{"compound": "tetragonal NbNi₄P₂", "space_group": "P4₂/mnm", "method": "SOGGA", "remark": "doubtful: it includes the strain energy of another functional's geometry", "formation enthalpy [eV/atom]": -0.8}
{"compound": "Cu2Ti3O8", "space_group": "C2/m", "system": "neutral Li interstitial, 26-atom cell, from the pure elements", "method": "MACE-MPA-0 (machine-learned potential)", "remark": "not the ground state", "energy of formation [eV]": -3.0}
{"compound": "cubic Sr₃GeO₅", "space_group": "P4̄3m", "system": "substitutional Al on the Ge site (AlGe), 1 out of 4", "method": "hybrid DFT (HSE06)", "theoretical widest band gap in the vicinity of the Fermi level [eV]": 3.788, "theoretical energy of the lowest unoccupied state relative to the highest occupied state [eV]": 0.000, "total spin moment ms of the cell [μ_B]": 1, "maximum local spin moment [μ_B]": 0.203}
{"compound": "rock-salt gallium telluride", "space_group": "Fm3̄m", "system": "(110) slab, 8.2 Å thick film", "method": "hybrid DFT (HSE06)", "remark": "doubtful: it includes the strain energy of another functional's geometry", "specific surface energy [J/m²]": 0.3}
{"compound": "monoclinic Ti₃NiGe₂Si₂", "space_group": "Pm", "method": "DFT (r2SCAN)", "density of electronic states g(E) within roughly 0.4 eV on either side of the Fermi level [states/eV per atom]": 0.556}
{"compound": "tetragonal BaIr₂BP", "space_group": "I4mm", "system": "neutral B on the P site (BP), 25-atom supercell", "method": "DFT (r2SCAN)", "density of electronic states g(E) within roughly 0.4 eV on either side of the Fermi level [states/eV per atom]": 0.257}
{"compound": "1T-titanium disulfide", "system": "substitutional La on the Ti site (LaTi), 1 out of 9", "method": "rVV10", "substitution energy E_sub [eV]": 0.4}
{"compound": "tetragonal Au₂AgAl", "space_group": "P4/mmm", "system": "neutral Al on the Au site (AlAu), 32-atom supercell, elemental reference states", "method": "r2SCAN+SOC", "energy of formation [eV]": 0.4}
{"compound": "orthorhombic Mn₂BrI₅", "space_group": "Amm2", "method": "PBEsol+DMFT", "theoretical Eg [eV]": 0.0}
{"compound": "cubic K₂LaO₆I", "space_group": "Fm3̄m", "system": "substitutional N on the O site (NO), 4.17% N doping", "method": "r2SCAN+D3(BJ)", "total spin moment ms of the cell [μ_B]": 1, "maximum local spin moment [μ_B]": 0.540}
{"compound": "ScZn2", "space_group": "P63/mmc", "system": "neutral Zn vacancy (12-fold site), 36-atom cell", "method": "hybrid DFT (HSE06)", "density of electronic states g(E) within roughly 0.4 eV on either side of the Fermi level [states/eV per atom]": 0.571}
{"compound": "AgCuGa", "space_group": "P-6m2", "system": "neutral B interstitial, 36-atom cell, from the pure elements", "method": "DFT-PBEsol", "energy of formation [eV]": 2.3}